Simulation summary

interstitial F in the Σ11 (113)[1$\bar{1}$0] symmetric tilt GB of CaF2-structured NiSi$_{2}$, areal solute density 1/0.72 nm⁻²
functional: GGA-PBEsol
remark: not checked against measurements
Rice-Wang ΔW$_{sep}$ per solute, no solute migration to a better surface site after cleavage (< 0 embrittling): -1.07 eV

Mg at the (10-11)[1-210] symmetric tilt grain boundary in hcp Ru, one solute atom per 0.66 nm²
functional: RPBE
remark: only its sign in r2SCAN was checked against measurements
solute-induced change in the work of separation per solute atom in the Rice-Wang model, lowest-energy site on either fracture surface (negative = embrittling): -1.35 eV

O at the Σ7 (321)/[$\bar{1}$11] symmetric tilt GB in bcc Mo, areal solute density 1/0.93 nm⁻²
functional: GGA-PBEsol
remark: only its sign in r2SCAN was checked against measurements
Rice-Wang ΔW$_{sep}$ per solute, no solute migration to a better surface site after cleavage (< 0 embrittling): -1.42 eV

interstitial N at the coincidence interface of C54 TiSi2(001) with Ta-terminated WC-type TaN(0001), 1.38 nm² per solute atom, 7:19 coincidence of surface unit cells, 4.2° in-plane rotation, strain in TaN of -1.2% and -1.8%, a-axis shortest and c-axis longest
functional: RPBE
remark: the same calculation in r2SCAN missed its lab check; an idealized interface, with no sites tried inside the TaN; the conductor would break within itself first
Rice-Wang strengthening energy per solute atom (positive = strengthening, negative = embrittling), solute remaining on the TaN surface: -1.12 eV

F impurity at the coincidence-matched Ir(111)/bilayer-graphene heterointerface, one solute in every 0.83 nm², 13:16 surface cells coincident, 13.9° twist, graphene lattice strained by -0.5% and -0.5%
functional: RPBE+D4
remark: the same calculation in r2SCAN missed its lab check; an idealized interface, with no sites tried inside the graphene
Rice-Wang ΔW$_{sep}$ per solute, solute retained on the cleaved Ir surface (< 0 embrittling): -1.15 eV

interfacial Ti in the Rh(111)/Ta-TaN(0001) coincidence interface (Ta-terminated TaN, WC structure type), area per solute 1.00 nm², supercell with 16:13 surface cells, rotation angle 13.9°, in-plane strains in TaN of 1.5% and 1.5%
functional: r²SCAN
remark: this method missed its lab check; an idealized interface, with no sites tried inside the TaN; the host has moments that may be an artifact; the conductor would break within itself first
Rice-Wang ΔW$_{sep}$ per solute, solute retained on the cleaved Rh surface (< 0 embrittling): -0.49 eV
ΔW$_{sep}$ (solute on the Rh fracture surface): -0.08 J/m2

substitutional S on the Co sublattice at the Σ5 (310)/[001] STGB in fluorite CoSi$_{2}$, areal solute density 1/0.89 nm⁻²
functional: r²SCAN
remark: not checked against measurements; a lower, rearranged form isn't counted; the host has moments that may be an artifact; the fracture surfaces are metastable
solute-induced change in the work of separation per solute atom in the Rice-Wang model, lowest-energy site on either fracture surface (negative = embrittling): -3.38 eV
W$_{sep}$(segregated) − W$_{sep}$(clean), solute at the lowest-energy site on either fracture surface: -0.61 J/m2
E(solute at its most stable site on either fracture surface) − E(solute substituted in bulk CoSi$_{2}$): -3.87 eV

Co solute at the Σ9(114)[1$\bar{1}$0] STGB in bcc W, areal solute density 1/0.85 nm⁻²
functional: RPBE
remark: only its sign in r2SCAN was checked against measurements
Rice-Wang ΔW$_{sep}$ per solute, no solute migration to a better surface site after cleavage (< 0 embrittling): -0.20 eV

fluorine at the coincidence-lattice interface of rhodium (111) with the (0001) face of β-phase Si$_{3}$N$_{4}$, area per solute 1.56 nm², supercell with 25:3 surface cells, rotation angle 30°, in-plane strains in Si$_{3}$N$_{4}$ of 2% and 2%
functional: r²SCAN
remark: this method missed its lab check; an idealized interface, with no sites tried inside the Si3N4; the host has moments that may be an artifact; may not be fully relaxed; includes a transfer of charge that parted faces wouldn't have
Rice-Wang strengthening energy per solute atom (positive = strengthening, negative = embrittling), solute remaining on the Si$_{3}$N$_{4}$ surface: -2.27 eV
change in work of separation per unit area, solute on the Si$_{3}$N$_{4}$ fracture surface: -0.23 J/m2

Si in the symmetric tilt Σ3(112)/[1$\bar{1}$0] GB of fcc Cu, areal solute density 1/0.63 nm⁻²
functional: RPBE
remark: only its sign in r2SCAN was checked against measurements
solute-induced change in the work of separation per solute atom in the Rice-Wang model, lowest-energy site on either fracture surface (negative = embrittling): -0.10 eV

interfacial S at coincident Cu(111)/3C-SiC($\bar{1}$$\bar{1}$$\bar{1}$) (C-terminated), area per solute 0.72 nm², supercell with 13:9 surface cells, rotation angle 13.9°, in-plane strains in SiC of -1.4% and -1.4%
functional: r²SCAN
remark: this method missed its lab check; an idealized interface, with no sites tried inside the SiC
Rice-Wang ΔW$_{sep}$ per solute, solute retained on the cleaved Cu surface (< 0 embrittling): -1.17 eV
ΔW$_{sep}$ (solute on the Cu fracture surface): -0.26 J/m2

Sb substituting for Si at the coincidence interface of B20 CoSi(001) with Ti-terminated TiN(111), one solute atom per 1.15 nm², matched at 6:15 surface cells, rotated by 0°, TiN strained by 1.5% and -2.4%
functional: GGA-PBEsol
remark: the same calculation in r2SCAN missed its lab check; an idealized interface, with no sites tried inside the TiN; the interface was relaxed in a higher electronic state; the conductor would break within itself first
Rice-Wang strengthening energy per solute atom (positive = strengthening, negative = embrittling), solute remaining on the TiN surface: -0.41 eV

Cl substituting for Al at the Σ5 (210)[001] symmetric tilt grain boundary in CsCl-type NiAl, one solute atom per 0.73 nm²
functional: GGA-PBEsol
remark: not checked against measurements; a lower, rearranged form isn't counted
solute-induced change in the work of separation per solute atom in the Rice-Wang model, lowest-energy site on either fracture surface (negative = embrittling): -2.84 eV

O at the coincidence interface of Cu(001) with TiN(001), one solute atom per 0.83 nm², matched at 13:9 surface cells, rotated by 33.7°, TiN strained by 1.5% and 1.5%
functional: r²SCAN
remark: this method missed its lab check; an idealized interface, with no sites tried inside the TiN
Rice-Wang strengthening energy per solute atom (positive = strengthening, negative = embrittling), solute remaining on the TiN surface: -1.67 eV
change in work of separation per unit area, solute on the TiN fracture surface: -0.32 J/m2

aluminum at the coincidence-lattice interface of molybdenum (110) with the (0001) face of β-phase Si$_{3}$N$_{4}$, area per solute 1.05 nm², supercell with 15:2 surface cells, rotation angle 19.5°, in-plane strains in Si$_{3}$N$_{4}$ of 3.6% and 1.5%
functional: GGA-PBEsol
remark: the same calculation in r2SCAN missed its lab check; an idealized interface, with no sites tried inside the Si3N4; the fracture surfaces are metastable
Rice-Wang ΔW$_{sep}$ per solute, solute retained on the cleaved Mo surface (< 0 embrittling): -0.54 eV

fluorine segregated at the W(001)∥TiN(001) coincidence interface, area per solute 0.80 nm², supercell with 8:9 surface cells, rotation angle 45°, in-plane strains in TiN of -0.2% and -0.2%
functional: RPBE
remark: the same calculation in r2SCAN missed its lab check; an idealized interface, with no sites tried inside the TiN
Rice-Wang strengthening energy per solute atom (positive = strengthening, negative = embrittling), solute remaining on the TiN surface: -1.84 eV